Simulation summary

crystal, space group, case, theory, remark, result
Sr3CaFe4O12, Amm2, "neutral Sr vacancy (site 3 of 3), 40-atom cell", hybrid DFT (HSE06), doubtful, net magnetic moment of the simulation cell (spin only) 30.01 μB
MnTe2S6, C2/m, "neutral point defect V_S (next to 1 Mn), calculated in a cell of 27 atoms", DFT (LDA), -, net magnetic moment of the simulation cell (spin only) 9.046 μB; maximum site-projected spin moment 3.783 μB
CdAl2S3Se, P1, "neutral point defect Al_i, calculated in a cell of 35 atoms", r2SCAN+D4, -, net magnetic moment of the simulation cell (spin only) 1 μB; maximum site-projected spin moment 0.240 μB
Mg2HfSnO6, R3, "neutral point defect V_Mg (site 2 of 2), calculated in a cell of 40 atoms", DFT (PBEsol), -, net magnetic moment of the simulation cell (spin only) 2 μB; maximum site-projected spin moment 0.286 μB
Ag2ZnSnS4, I-42m, "Pd substituting for Ag, 1 in 8", r2SCAN+D3(BJ)-ATM, -, net magnetic moment of the simulation cell (spin only) 1 μB; maximum site-projected spin moment 0.469 μB
Mn3WO6, R-3, "neutral point defect O_i, calculated in a cell of 40 atoms", BEEF-vdW, not the ground state, net magnetic moment of the simulation cell (spin only) 58 μB; maximum site-projected spin moment 4.481 μB
cubic perovskite strontium metasilicate, -, "point defect Nb_Si, 1 in every 8 substituted", vdW-DF2, -, net magnetic moment of the simulation cell (spin only) 0.998 μB; maximum site-projected spin moment 0.726 μB
strontium orthostannate, Cmce, "point defect K_Sr, 1 in every 8 substituted", Hartree-Fock, -, net magnetic moment of the simulation cell (spin only) 1 μB; maximum site-projected spin moment 0.898 μB
2H β-gallium selenide, -, "point defect Co_Se, 1 in every 16 substituted", optPBE-vdW, doubtful, net magnetic moment of the simulation cell (spin only) 1.002 μB
Ti2NbVO8, Immm, "point defect Ru_Ti, 1 in every 8 substituted", r2SCAN+D3(BJ), doubtful, net magnetic moment of the simulation cell (spin only) 6 μB; maximum site-projected spin moment 1.456 μB
Al6PAs5, C2, "neutral point defect V_Al (site 1 of 3), calculated in a cell of 48 atoms", DFT (PBEsol), "doubtful: the moment doesn't fit the electron count, so bands are partly filled on this k-mesh", net magnetic moment of the simulation cell (spin only) 1.611 μB; maximum site-projected spin moment 0.222 μB
andalusite (Al2SiO5), -, "point defect Bi_Si, 1 in every 4 substituted", mBJ, -, net magnetic moment of the simulation cell (spin only) 1 μB; maximum site-projected spin moment 0.227 μB
CaInClBr2, Cmcm, "neutral point defect V_Cl, calculated in a cell of 30 atoms", DFT (LDA), -, net magnetic moment of the simulation cell (spin only) 1 μB; maximum site-projected spin moment 0.108 μB
cation-ordered rock-salt lithium orthoniobate, -, "point defect Cd_Li, 1 in every 12 substituted", DFT (PBEsol), -, net magnetic moment of the simulation cell (spin only) 1 μB; maximum site-projected spin moment 0.257 μB
YAlO3, Pnma, "Se substituting for Al, 1 in 8", DFT (PBEsol), -, net magnetic moment of the simulation cell (spin only) 1 μB; maximum site-projected spin moment 0.309 μB
K2BC3N3, Fdd2, "O substituting for N (5-fold site), 1 in 12", r2SCAN+D3(BJ)-ATM, -, net magnetic moment of the simulation cell (spin only) 1 μB; maximum site-projected spin moment 0.217 μB
BaHBr2, P2/m, "point defect Eu_Ba (10-fold site), 1 in every 8 substituted", DFT (PBEsol), -, net magnetic moment of the simulation cell (spin only) 7 μB; maximum site-projected spin moment 6.947 μB
LaLuO3, Pnma, "Hf substituting for La, 1 in 8", DFT (PBEsol), -, net magnetic moment of the simulation cell (spin only) 1 μB; maximum site-projected spin moment 0.126 μB
rhenium dioxide trifluoride, P21/c, "point defect W_Re, 1 in every 8 substituted", r2SCAN+rVV10, -, net magnetic moment of the simulation cell (spin only) 1 μB; maximum site-projected spin moment 0.691 μB
Cd4Hg2S5Se, P3m1, "neutral Cd vacancy (site 4 of 4), 36-atom cell", DFT (PBEsol), doubtful, net magnetic moment of the simulation cell (spin only) 0.417 μB; maximum site-projected spin moment 0.056 μB
GeHfO3, R3m, "V substituting for Hf, 1 in 9", GAM, -, net magnetic moment of the simulation cell (spin only) 0.999 μB; maximum site-projected spin moment 1.038 μB
Ti2VMoC4, R3m, "point defect Mn_V, 1 in every 4 substituted", r2SCAN+rVV10, doubtful, net magnetic moment of the simulation cell (spin only) 3.217 μB
Ti2GeO6, P42/mnm, "point defect Sb_Ti, 1 in every 8 substituted", r2SCAN+D3(BJ), doubtful, net magnetic moment of the simulation cell (spin only) 0.259 μB; maximum site-projected spin moment 0.100 μB
Cs2LiYI6, Fm-3m, "neutral Li vacancy, 40-atom cell", PBE0, doubtful, net magnetic moment of the simulation cell (spin only) 1 μB